Task: estimate the HSE06 hybrid DFT result for Ga on Al's site next to N on O's site in theta-Al2O3 [C2/m] (in its lowest form at each charge) (remark: not checked against measurements).
Answer: relaxation volume (charge +1, Fermi level at the valence band top) 6.2 Å³, relaxation volume (charge +1, Fermi level at the conduction band bottom) 13.5 Å³, slope of the formation energy with tensile biaxial strain in the (001) plane (charge +1, Fermi level at the valence band top) -263 meV/% and slope of the formation energy with tensile strain under uniaxial stress along [100] (charge +1, Fermi level at the valence band top) -145 meV/%

Task: estimate the harmonic transition-state theory on rev-vdW-DF2 result for the reaction Ru(PhEt)(chd)* + O* → Ru(PhEt)* + cyclo[CH(O)CH2CH2CHCHCH]* on Ru(10-11) (PhEt: ethylbenzene, chd: 1,3-cyclohexadiene) (remark: this method missed its lab check on barriers; a lower path, on which other bonds change too, may exist; the path's real top is probably higher; only an estimate, as no saddle converged).
Answer: log10 of the backward rate constant in s⁻¹ (300 °C, per site at unit coverages) -42.9

Task: estimate the HSE06 hybrid DFT result for a missing nitrogen atom with 2 added hydrogen atoms near the interface of Si3N4 with the polar faces of GaN (1.5 Å into the amorphous Si3N4 from interface 1, the Ga face, (0001), of GaN against Si3N4) (remark: one site in one model; one charge is only metastable; the glass itself may hold the carrier; the passivant doesn't stay bonded at the defect; the defect moves or rebonds away from this site; this method missed its lab check).
Answer: transition level above valence band of GaN (+2/+1) 0.35 eV

Task: estimate the r2SCAN+rVV10 result for the etch step ClF3(g) → ClF (on 1 As) + 2 F (each on 1 Ga) (ClF3 breaking its Cl-F bond) on bare GaAs(110) (1.35 nm² cell) (remark: not checked against measurements; a lower product lies off this path).
Answer: reaction energy (from the separated reactants to the product) -4.11 eV